First-principles data

According to HSE06, a neutral Cu vacancy in Cu2MnS4Zr in Fmm2 (32 atoms per supercell) (remark: doubtful: the run may have ended in a false, metastable or unconverged electronic or spin state) has a calculated widest gap near the Fermi level of 2.292 eV and a net spin moment of the cell of 0.000 μB.